Computed values

Formula & Case & Functional & Total magnetization for charge state q = +3 [μB] & Total magnetization for charge state q = -1 [μB] & Total magnetization for charge state q = -3 [μB] \\
\hline
α-alumina & V$_{\mathrm{O}}$-H$_{\mathrm{i}}$ associate & HSE06 hybrid DFT & 0 & 0 & 0 \\